First-principles data

formula, space group, system, method, remark, surface energy γ [J m⁻²]
Tm3MgRh4, R-3m, (11-20) surface, r2SCAN, -, 1.61
Ba2Ru3O10, "C2/m, no. 12", (1 0 0) surface plane, r2SCAN, -, 0.62
Cu2CdO4, "I41/a, no. 88", (2 1 3) surface plane, r2SCAN+U, may be polar, 1.45
AgAlCl4, "I-4, no. 82", (1 1 2) surface plane, r2SCAN, -, 0.11